DFT results

Within r2SCAN on HSE06 geometries, the Mn_Ga-Li_Ga associate in wurtzite gallium nitride (charge -2, spin 2, about Cs symmetry, nucleus: Ga with 4 N at 1.89 to 1.97 Å, 3.13 Å from the atom with the most spin, mean of 2 alike) is found to have an e²qQ/h for ⁶⁹Ga of -20.8 MHz and a ∫(ρ↑ − ρ↓) dV over the atom's Voronoi cell of 0.008 electrons.
F on O's site next to Fe on Ga's site in beta-Ga2O3 (C2/m) (charge 0, spin 2, on the O site with 3 Ga at a mean 1.91 Å and the Ga site with 6 O at a mean 2.00 Å, about C1 symmetry, nucleus: Ga with 4 O at 1.81 to 1.86 Å, 3.37 Å from the atom with the most spin) was studied in r2SCAN on HSE06 geometries, where its e²qQ/h for ⁶⁹Ga equals 17.1 MHz and its ∫(ρ↑ − ρ↓) dV over the atom's Voronoi cell equals 0.007 electrons.